Compound  Symmetry  System  Method  Remark  Result  measured
Ga2AlN3  Imm2  +2% uniaxial strain along [010], other dimensions held  PBEsol  -  harmonic average of the effective mass of holes over crystal directions 0.474 m₀; ΔE vs. the undeformed cell 4.985 meV per atom; uniaxial stress (tension positive) 7.107 GPa  -
SrCaZr2O6  Imm2  -  r2SCAN  doubtful  harmonic average of the effective mass of holes over crystal directions 2.192 m₀  -
ScGaAl2N4  Pm  -  PBEsol  doubtful  harmonic average of the effective mass of holes over crystal directions 1.480 m₀  -
BeGeS₃  R3m, No. 160  -  PBE+D3(BJ)  -  harmonic average of the effective mass of holes over crystal directions 0.550 m₀  -
Be₂RbBO₃F₂  R32, No. 155  -  PBEsol  -  harmonic average of the effective mass of holes over crystal directions 2.507 m₀  -
Ge2SSe  Pmn21  -1.6% biaxial strain in the (010) plane  LDA  -  harmonic average of the effective mass of holes over crystal directions 0.246 m₀  -
Zn₂SSe  R3m, No. 160  at 2 gigapascals  PBE+D3  -  harmonic average of the effective mass of holes over crystal directions 0.298 m₀  -
titanium zirconium oxide TiZrO₄  R3̄m, No. 166  at 5 gigapascals  PBEsol  -  harmonic average of the effective mass of holes over crystal directions 0.716 m₀  -
W₄Se₇Te  Cm, No. 8  -  PBE+D3(BJ)  -  harmonic average of the effective mass of holes over crystal directions 0.888 m₀  -
ZnBe₃O₃S  Pm, No. 6  -  AM05  -  harmonic average of the effective mass of holes over crystal directions 0.582 m₀  -
cubic caesium silver bismuth chloride  -  biaxially strained by -2.4% in the (111) plane  PBE  -  harmonic average of the effective mass of holes over crystal directions 0.448 m₀; ΔE vs. the undeformed cell 4.229 meV per atom; average of the two in-plane principal stresses (tension taken as positive) -0.818 GPa  -
HfTiO4  C2/m  -  PBE  -  harmonic average of the effective mass of holes over crystal directions 3.058 m₀  -
K₃Cl₂Br  P3̄m1, No. 164  biaxially strained by +1% in the (0001) plane  LDA (VWN)  -  harmonic average of the effective mass of holes over crystal directions 1.325 m₀  -
Ge₂HfSnO₆  I4/m, No. 87  -  PBEsol  -  harmonic average of the effective mass of holes over crystal directions 0.874 m₀  -
dilithium chromate (Li₂CrO₄)  Cmcm, No. 63  -  r2SCAN  -  harmonic average of the effective mass of holes over crystal directions 1.932 m₀  -
SnS  -  sheet  PBE  -  harmonic average of the effective mass of holes over crystal directions 0.249 m₀  -
strontium titanium tin oxide Sr₂TiSnO₆  I4/m, No. 87  at 6 gigapascals  r2SCAN  doubtful  harmonic average of the effective mass of holes over crystal directions 1.634 m₀  -
zinc-blende ZnS  F-43m  -  r2SCAN  -  harmonic average of the effective mass of holes over crystal directions 0.394 m₀  hole mass = 0.59 m_e (zincblende, 300 K)
cadmium mercury zinc sulfide Cd₃HgZn₂S₆  Cm, No. 8  ε = +2.4% along [100], all other strain components zero  PBE  -  harmonic average of the effective mass of holes over crystal directions 0.308 m₀; ΔE vs. the undeformed cell 3.472 meV per atom; uniaxial stress (tension positive) 2.122 GPa  -
HgSO4  F-43m  -  PBE  doubtful  harmonic average of the effective mass of holes over crystal directions 7.046 m₀  -
GeSi₂N₄  Pm, No. 6  biaxially strained by +2% in the (001) plane  PBE  -  harmonic average of the effective mass of holes over crystal directions 1.141 m₀; average of the two in-plane principal stresses (tension taken as positive) 7.681 GPa  -
anti-Ruddlesden–Popper Ca₄As₂O  -  uniaxial strain ∥ [001]: +1%  TPSS  -  harmonic average of the effective mass of holes over crystal directions 0.350 m₀  -
CuPb₂TeO₆  I4/m, No. 87  biaxially strained by +2% in the (001) plane  PBEsol  doubtful: the gap is so narrow that the bands may be inverted  harmonic average of the effective mass of holes over crystal directions 1.033 m₀  -
Li₅SbO  F4̄3m, No. 216  -  PBE+D3  -  harmonic average of the effective mass of holes over crystal directions 0.263 m₀  -
marcasite FeS2  Pnnm  +1.5% biaxial strain in the (001) plane  r2SCAN  -  harmonic average of the effective mass of holes over crystal directions 0.855 m₀; ΔE vs. the undeformed cell 6.219 meV per atom; average of the two in-plane principal stresses (tension taken as positive) 5.108 GPa  -
H₄MnO₂Br₂  C2/m, No. 12  -  r2SCAN  not the ground state; doubtful  harmonic average of the effective mass of holes over crystal directions 1.609 m₀  -
ilmenite-type lithium metatantalate  -  -  PBEsol  -  harmonic average of the effective mass of holes over crystal directions 1.652 m₀  -
MgGeAs2  I-42d  on the lattice of CdGeAs2  MS2  -  harmonic average of the effective mass of holes over crystal directions 0.199 m₀  -
AlInPAs  Pmm2, No. 25  strained +4.5% in shear between [100] and [001]  PBEsol  -  harmonic average of the effective mass of holes over crystal directions 0.191 m₀; ΔE vs. the undeformed cell 6.969 meV per atom; τ 2.068 GPa  -
Ga₈Te₃Se₃S₂  Pm, No. 6  strained +4.5% in shear between [100] and [010]  PBE+D3(BJ)  -  harmonic average of the effective mass of holes over crystal directions 0.216 m₀; ΔE vs. the undeformed cell 5.122 meV per atom; τ 1.417 GPa  -
Ga₆NP₅  C222, No. 21  -  PW91  -  harmonic average of the effective mass of holes over crystal directions 0.194 m₀  -
indium scandium nitride InSc₃N₄  Pmm2, No. 25  -  SCAN  doubtful  harmonic average of the effective mass of holes over crystal directions 0.739 m₀  -